Simulation summary

A (100) slab of LaAlO₃ (space group I4/mcm) (10.8 Å thick film) was studied in LDA, where its conduction band minimum below the vacuum level equals 3.06 eV. A (101) slab of scheelite-type ZrSiO₄ (12.9 Å thick film) was studied in HSE06@PBE, where its conduction band minimum below the vacuum level equals 1.53 eV. A (110) slab of AlN (space group F-43m) (13.9 Å thick film) was studied in r²SCAN, where its conduction band minimum below the vacuum level equals 2.55 eV. As measured, AlN (wurtzite, P63mc) has an electron affinity of 1.9 eV (298 K). Within GGA-PBE, the (110) surface of Pb4SSe3 (space group P4/mmm) (6.0 Å film) is found to have a conduction band minimum below the vacuum level of 2.96 eV. A (010) slab of SnGeSb₂Te₅ (space group Cm) (12.4 Å thick film) was studied in r²SCAN, where its conduction band minimum below the vacuum level equals 3.99 eV. A (11-20) slab of SrCaO₂ (space group P-6m2) (8.5 Å thick film) was studied in PBE+D3(BJ), where its conduction band minimum below the vacuum level equals 1.39 eV. Within PBE+D3(BJ), a free-standing 2D crystal of ZrTiN₂Cl₂ (space group P2/m) (layer count 2) is found to have a conduction band minimum below the vacuum level of 5.47 eV. A (11-20) slab of AgCuI₂ (space group P3m1) (6.5 Å thick film) was studied in GGA-PBEsol, where its conduction band minimum below the vacuum level equals 3.43 eV. Within GGA-PBEsol, a (010) slab of Nb₂O₅ (space group Pmmn) (19.3 Å thick film) is found to have a conduction band minimum below the vacuum level of 4.69 eV. As measured, Nb2O5 (phase not stated) has an electron affinity of 4.33 eV. Within r2SCAN+D4, a free-standing 2D crystal of InGaSe₂ (space group P-3m1) (layer count 3) (remark: doubtful) is found to have a conduction band minimum below the vacuum level of 4.57 eV. Within GGA-PBEsol, a free-standing 2D crystal of Ga₆Te₃SeS₂ (remark: doubtful) is found to have a conduction band minimum below the vacuum level of 4.58 eV. A (11-20) slab of ZnGeN₂ (space group R3m) (9.5 Å thick film) was studied in GGA-PBEsol, where its conduction band minimum below the vacuum level equals 5.04 eV.